Computed values

Compound & Space group & System & Functional & Remark & Result \\
\hline
U$_{3}$As$_{4}$ & I$\bar{4}$3d, cubic & neutral $\mathrm{V_{U}}$ center, 28-atom cell & DFT-PBEsol & - & density of states within about 0.4 eV of the Fermi energy 1.958 states/eV per atom; spin polarization ratio near the Fermi energy 69.90 %; total spin moment per cell 17.93 μ_B; largest atomic spin magnetic moment 1.591 μ_B \\
TaSe$_{2}$ & Cm, monoclinic & $\mathrm{I_{Se}}$ center (site 1 of 2), 1 in 24 & rVV10 & - & substitution energy -0.18 eV \\
ZrReSe4 & C2/m & sheet, 2 layers & MS-PBEl & doubtful: the cells may differ in a second way, such as a distortion that only some of them made, so their differences needn't come from the stated change & density of states within about 0.2 eV of the Fermi energy 0.367 states/eV per atom \\
ordered MoSe$_{0.5}$Te$_{1.5}$ & - & neutral $\mathrm{V_{Te}}$ center (site 1 of 3) in a sheet, 36-atom cell & DFT-PBEsol & doubtful & E$_{vac}$ − E$_{F}$ 4.46 eV \\
Au$_{5}$Ag$_{4}$Zn$_{4}$(110) surface & I4/m, tetragonal & 7.1 Å film & hybrid DFT (HSE06) & doubtful: it includes the strain energy of another functional's geometry & γ$_{surf}$ 0.97 J/m^2 \\
TaPtSi & Pnma & - & r²SCAN+SOC & - & density of states within about 0.4 eV of the Fermi energy 0.481 states/eV per atom \\
FeNi5 & Cmmm & (010) surface, 15.6 Å film & PBEsol+DMFT & - & largest local d moment surviving at long times in the paramagnet 2.486 μ_B; largest instantaneous d-electron local moment 2.723 μ_B \\
Ti$_{6}$Al$_{2}$C & - & film, in (111) orientation,, about 14 Å thick (on the ordered crystal's own axes), with Ga for the outermost Al & PBEsol+DMFT & - & calculated band gap 0.00 eV \\
Co$_{3}$Cu$_{3}$Al$_{8}$ & P$\bar{1}$, triclinic & neutral $\mathrm{V_{Cu}}$ center (10-fold site), 28-atom cell, from the pure elements & SOGGA11 & doubtful: it includes the strain energy of another functional's geometry & E$_{f}$ 0.39 eV \\
CaLaZnIn(110) surface & F$\bar{4}$3m, cubic & 8.0 Å film & hybrid DFT (HSE06) & doubtful & density of states within about 0.2 eV of the Fermi energy 0.438 states/eV per atom \\
InGaSeS & Ima2 & - & PET-OMat-S (machine-learned potential) & - & volume per atom 25.6 A^3/atom \\
Mg3MnN3 & P-3 & neutral H interstitial, 42-atom cell & PBEsol+SOC & - & total spin moment per cell 0.998 μ_B; largest atomic spin magnetic moment 1.950 μ_B; max. abs. orbital moment on a single atom 0.001 μ_B \\